Task: estimate the PET-OMat-S (machine-learned potential) result for the (010) surface of TiCrO4 [Cmmm] (13.0 Å film).
Answer: surface energy σ 0.4 J m⁻²

Q: What does DFT-PBE give for the (10-10) surface of wurtzite MgTe [P63mc] (7.9 Å film)?
A: The surface energy σ is 0.3 J m⁻².

Task: estimate the DFT-PBE result for a (11-20)-oriented trigonal Cd3SeTe2 surface [P3m1, trigonal] (film thickness 8.9 Å) (remark: doubtful: it includes the strain energy of another functional's geometry).
Answer: surface energy σ 0.2 J m⁻²

Q: What does DFT (LDA) give for a (11-20)-oriented trigonal InGaNAs surface [P3m1, trigonal] (film thickness 3.8 Å) (remark: doubtful: it includes the strain energy of another functional's geometry)?
A: The surface energy σ is 0.6 J m⁻².